Simulation summary

Zr on Si's site in zinc-blende GeSi (F-43m) (ordered model, neutral, Zr relaxed off the site, 1e20 defects/cm³) was studied in r2SCAN + T-matrix and Boltzmann transport (remark: this method missed its lab check; the real, disordered material conducts heat much less well), where its lattice thermal conductivity at 300 K (with only the defect's mass change) equals 73.2 W/(m K) and its lattice thermal conductivity at 300 K (with only the defect's force-constant change) equals 39.7 W/(m K).

A C atom (in C6H18N3Si; bonded to 3 H and N; C-N 1.48 Å; one of 5 alike) of reacted SiH(NMe2)3 (split into C6H18N3Si (on Ir) and H (on Ir)) on adsorbate-free Ir(111) (at a coverage of 0.98/nm²) was studied in r2SCAN+rVV10 (remark: other products may be lower), where its shortest bond length C-H equals 1.08 Å, its longest bond length C-H equals 1.10 Å and its height above the adsorbate-free surface's top heavy atom equals 3.0 Å.

Within r2SCAN, an In atom (bonded to 5 O; to 6 O without the defect; 1.93 Å from the defect) at an O vacancy (charge 0; the missing O was bonded to 1 In, 1 Ga and 1 Zn; nearest metals Zn at 1.6 Å, Ga at 1.9 Å, In at 1.9 Å, Ga at 2.6 Å and Ga at 3.0 Å) in amorphous-phase InGaZnO4 (remark: not checked against measurements; a learned potential made the glass; with the core hole its sign may differ) is found to have an initial-state In 1s binding-energy shift (relative to its element's mean in the defect-free film) of -0.06 eV and an initial-state In 1s binding-energy shift (relative to the same atom without the defect) of 0.20 eV.

Within ωB97X-D3(BJ), the product complex of the gas-phase reaction MoCl5 + SiH(OSiH3)3 → MoHCl4 + SiCl(OSiH3)3 (doublet; second reactant: a molecular model of a hydride; surface modeled: silica) is found to have an entropy at 298 K and 1 bar relative to the separated reactants of -200.7 J/(mol K), a Mo-O distance (additional bond between the two reactants) of 2.42 Å, a Mo-O Mayer bond order (additional bond between the two reactants) of 0.19, a total Hirshfeld charge on the first reactant's atoms of -0.04 e and a net spin population on the first reactant's atoms of 1.01.

Within r2SCAN, Si substituting for Sc at the Σ5 (310)[001] symmetric tilt grain boundary in L1_2-Al3Sc (most compressed Sc substitutional site, solute coverage 1/1.06 nm⁻²) (remark: not checked against measurements) is found to have a segregation energy from a substitutional site in bulk Al3Sc (negative if bound) of -0.29 eV.

Ti at the coincidence interface between Ru(0001) and β-Si3N4(0001) (1 solute per 1.58 nm², 25:3 surface unit cell match, twist angle 30°, Si3N4 strain 2.6% and 2.6%) was studied in r2SCAN (remark: not checked against measurements; an idealized interface, with no sites tried inside the Si3N4; includes a transfer of charge that parted faces wouldn't have), where its free-surface segregation energy from a substitutional site in bulk Ru (negative if bound) (solute on the Si3N4 fracture surface) equals -0.10 eV.

Within ωB97M-V//ωB97X-D3(BJ), the gas-phase reaction e + CFClBr2 → CClBr2 + F⁺ + 2e is found to have a thermochemical threshold energy at 0 K of 21.93 eV.

Within HISS, N_O-H complex near the a-HfO2/a-InGaZn4O7 interface (2.7 Å deep in a-InGaZn4O7, measured from interface 1) (remark: one site in one model; includes a wider rearrangement of the stack; the passivant doesn't stay bonded at the defect; not checked against measurements) is found to have a binding energy (positive if bound) relative to a free H atom (Fermi level at the VBM of amorphous InGaZn4O7) of 6.03 eV and a binding energy (positive if bound) relative to a free H atom (Fermi level at mid-gap of amorphous InGaZn4O7) of 4.33 eV.

Within r2SCAN+rVV10, wurtzite AlN with 33.3% In on the cation sublattice (unstressed, disorder represented by a single Al32In16N48 quasirandom cell) is found to have a volume per cation site of 23.78 Å³, a c/a ratio of 1.612 and a mean internal parameter u of 0.3798.

the aqueous cleavage of the Si-O bond of Si(OH)2-O in the ring Si(OH)2O(Si(OH)2O)3 (a cluster model of SiO2) by water (helped by H3PO4) (3 additional explicit H₂O, etchant at 1 mol L⁻¹, associative reaction path) was studied in PBE0-D3(BJ)/SMD//B3LYP-D4 (remark: this method missed its lab check), where its Gibbs energy barrier at 25 °C (largest rise from the reactants or any minimum reached first) equals 85.9 kJ/mol and its log10 of the Eyring rate per bond in s⁻¹ (25 °C, 1 mol/L of etchant) equals -2.3.

Within RPBE + transition-state theory with r2SCAN vibrations, Zr2Si (I4/mcm) (no deviation from stoichiometry) (remark: the same calculation in r2SCAN missed its lab check on diffusion in compounds; a lower path may exist) is found to have a Arrhenius activation energy at 300 °C of the net-transport (not tracer) diffusivity of whole formula units (along c) of 5.07 eV, a log10 of the net-transport (not tracer) diffusivity of whole formula units in cm²/s at 100 °C (along c) of -68.6, a log10 of the net-transport (not tracer) diffusivity of whole formula units in cm²/s at 300 °C (along c) of -44.7 and a log10 of the net-transport (not tracer) diffusivity of whole formula units in cm²/s at 400 °C (along c) of -38.0.

Within optB86b-vdW, a 4-layer stack of H-MoTe2 in AbA CaC AcA CbC stacking (site letters run upward through the stack, cations lowercase and anions uppercase) (remark: not checked against measurements) is found to have a valence band maximum relative to the vacuum above of -5.004 eV and a conduction band minimum relative to the vacuum above of -4.158 eV.

Within r2SCAN-D4//ωB97X-D3(BJ), the gas-phase dissociative electron attachment e⁻ + PMe2 → PMe + CH3⁻ (remark: not checked against measurements) is found to have a thermochemical threshold energy at 0 K of 2.85 eV.

EtNH2 adsorbed on Ru(0001), with a quarter layer of O in hcp hollows (2×2) (associative (non-dissociative) adsorption at 0.99 nm⁻²) was studied in r2SCAN+rVV10, where its deformation energy of the surface equals 0.06 eV, its deformation energy of the adsorbate equals 0.03 eV, its interaction energy of the deformed adsorbate and surface equals -1.92 eV and its nonlocal dispersion term of the adsorption energy equals -0.35 eV.

The reaction [C2H2N3]* + Ru(tmm)(CO)3 → [C2H2N3]Ru(tmm)(CO)2* + CO (Ru(tmm)(CO)3 = tricarbonyl(trimethylenemethane)ruthenium) at a full inhibitor layer of 1,2,4-triazole (bound by triazole + NH2* → C2H2N3* + NH3; 3.4 per nm²), less one molecule per cell, on amorphous Si3N4 with 4.3 NH2 and 4.3 NH per nm² (1.16 nm² cell) was studied in ωB97M-V//r2SCAN+rVV10 (remark: not checked against measurements; from a constrained structure, not a true saddle; its edge-sharing tetrahedra may be unusually reactive; one patch of a glass that a learned potential made; the slab has a lower form), where its transition-state energy (relative to the separated reactants) equals 0.21 eV and its activation barrier (from the adsorbed state) equals 1.07 eV.

the reaction H2* + F* → HF* + H* on Mo/Si-terminated tetragonal MoSi2(110) was studied in harmonic transition-state theory on rev-vdW-DF2 (remark: this method missed its lab check on barriers), where its log10 of the forward rate constant in s⁻¹ (200 °C, per site at unit coverages) equals 0.7, its log10 of the forward rate constant in s⁻¹ (300 °C, per site at unit coverages) equals 2.7, its log10 of the forward rate constant in s⁻¹ (400 °C, per site at unit coverages) equals 4.0 and its log10 of the backward rate constant in s⁻¹ (300 °C, per site at unit coverages) equals 11.4.

Within r2SCAN on HSE06 geometries, C_{O} in β-Ga2O3 (charge +1, spin 1/2, on the O site with 3 Ga at a mean 1.87 Å, about Cs symmetry, nucleus: Ga with 5 O at 1.90 to 2.07 Å, 2.99 Å from the atom with the most spin) (remark: this charge is never the stable one) is found to have a quadrupole coupling eQVzz/h of ⁶⁹Ga of 23.4 MHz and a net spin on the atom (in its Voronoi cell) of 0.005 electrons.

Within ωB97M-V//ωB97X-D3(BJ), gaseous CoH(CO)3 (name: tricarbonylhydridocobalt) (remark: not checked against measurements) is found to have a vertical electron affinity of 0.95 eV.

Within r2SCAN, Mo_{i} in cubic diamond (C) (charge-neutral) is found to have a distance from Mo to C (the nearest C) of 1.74 Å, a stretching force constant between Mo and C (the nearest C) of 43.9 eV/Å², a distance from Mo to C (the 2nd to 4th nearest C) of 1.84 Å, a stretching force constant between Mo and C (the 2nd to 4th nearest C) of 33.8 eV/Å², a distance from Mo to C (the 5th nearest C) of 1.99 Å and a stretching force constant between Mo and C (the 5th nearest C) of 19.3 eV/Å².

the acid dissociation [Y(OH)3(H2O)4] ⇌ [Y(OH)4(H2O)2]⁻ + H2O + H⁺ in aqueous solution was studied in PBE0-D3(BJ)/SMD//B3LYP-D4 with no outer waters and a literature proton hydration energy (remark: the same calculation in ωB97M-V/SMD missed its lab check; the method's mean absolute error on like measurements is 4.1 log units), where its pKa at 25 °C equals 12.6.

Within RPBE//rev-vdW-DF2, the reaction (Cp)* → cyclo[CCHCHCHCH]* + H* on Si-terminated CoSi2(111) precovered with 2.0 Co(Cp) per nm² (1.49 nm² cell) (remark: the clean surface's cell may differ in width) is found to have an energy of the transition state less that on the clean surface, both relative to the gas of 0.35 eV.

HfCl4 adsorbed on a full inhibitor layer of butyltrihydroxysilane (bound by Si(nBu)(OH)3 + H* → SiC4H11O2* + H2O; 2.8 per nm²) on amorphous SiO2 with 4.1 OH per 100 Å² of surface (supercell area of 1.45 nm²) was studied in transition-state theory on optB88-vdW//r2SCAN+rVV10 (remark: not checked against measurements; one patch of a glass that a learned potential made; the slab has a lower form; with estimated vibrations), where its Arrhenius activation energy of molecular desorption (250 °C) equals 1.63 eV, its log10 of the rate constant of molecular desorption in s⁻¹ (150 °C) equals -1.9, its log10 of the rate constant of molecular desorption in s⁻¹ (250 °C) equals 1.8 and its log10 of the rate constant of molecular desorption in s⁻¹ (350 °C) equals 4.3.

the binding of F⁻ to [ScF(H2O)5]²⁺ in aqueous solution to form [ScF2(H2O)4]⁺ and H2O was studied in r2SCAN-D4/SMD//B3LYP-D4 with 12 explicit outer waters (remark: the same calculation in ωB97M-V/SMD missed its lab check; the method's mean absolute error on like measurements is 1.9 log units), where its log10 of the binding constant at 25 °C equals 8.8.

Within LC-ωPBE-D3(BJ)/SMD//B3LYP-D4, Si–H bond oxidation in Si(OH)F2-H by aqueous peracetic acid (PAA) (reactants plus 3 explicit H2O, etchant conc. 1 M, multistep oxidative route) (remark: this method missed its lab check) is found to have a Gibbs energy of the reactant complex relative to the separated reactants (25 °C) of 22.2 kJ/mol, a Gibbs energy of the first transition state relative to the separated reactants (Si-O forms and H transfer, 25 °C) of 36.6 kJ/mol, a Gibbs energy of the first intermediate relative to the separated reactants (adduct, 25 °C) of 35.8 kJ/mol, a Gibbs energy of the second intermediate relative to the separated reactants (adduct, 25 °C) of 34.2 kJ/mol, a Gibbs energy of the third transition state relative to the separated reactants (Si-O forms, 25 °C) of 52.4 kJ/mol and a Gibbs energy of the third intermediate relative to the separated reactants (adduct, 25 °C) of 23.1 kJ/mol.